First-principles data

Calculations on Sm2HfN3 (Immm) with r2SCAN yield a volume of 15.6 Å³/atom.

With r2SCAN, we obtain for the (111) surface plane of Sc3Ni5B2 (P4/mbm) a vacuum work function of 3.65 eV.

With r2SCAN, we obtain for AlB2-type VB2 (P6/mmm) a calculated density of 5.18 g cm⁻³, an energy relative to competing phases of -61 meV/atom, a cohesive energy of 6.46 eV atom⁻¹ and a Fermi-level density of states of 0.39 per eV per atom. As measured, VB2 (P6/mmm) has a density of 5.05 g/cm³ and a cohesive energy of 438.2 kcal/mol (derived from the formation enthalpy).

Calculations on Ni3Rh (Pm-3m) with r2SCAN yield a maximum magnetic moment on an individual atom of 0.97 μ_B, a μ_0M_s of 0.89 T, an absolute value of the spin polarization at EF of 75 % and a ferromagnetic stabilization energy relative to the lowest competing magnetic order of 75.5 meV per magnetic atom.

With r²SCAN+rVV10, we obtain for Hg3TeSe2 (Cc) a calculated density of 7.97 g cm⁻³, an energy relative to competing phases of 21 meV/atom, a cohesive energy of 1.89 eV atom⁻¹ and a Fermi-level density of states of 0.01 per eV per atom.

Calculations on Li2Sr3B26 (Cmmm) (compare: mixture) with LDA yield a LDA equilibrium volume of 9.40 Å³/atom and a LDA formation energy of -0.338 eV atom⁻¹.

Calculations on GeSi2 (Pbam) with r²SCAN+rVV10 yield a shear modulus of 58 GPa and an elastic modulus of 143 GPa.

Calculations on Ti2InSn (I4/mmm) with r2SCAN yield a ΔEf of -0.26 eV atom⁻¹.